DFT results

crystal & space group & system & functional & result \\
\hline
Pt$_{2}$CuAl & P4mm & - & r2SCAN+SOC & density of states N(E) averaged over approximately E$_{F}$ ± 0.2 eV 0.334 states/eV per atom; mean magnitude of the group velocity on the Fermi surface 5.154 10⁵ m/s \\
B2 AuMg & Pm$\bar{3}$m & (001) biaxial strain, ε$_{∥}$ = +2.25%, ε$_{⊥}$ = 0 & r2SCAN & density of states N(E) averaged over approximately E$_{F}$ ± 0.2 eV 0.276 states/eV per atom; mean magnitude of the group velocity on the Fermi surface 13.93 10⁵ m/s; E$_{strain}$ 9.506 meV/atom; average in-plane stress (tensile positive) 3.746 GPa \\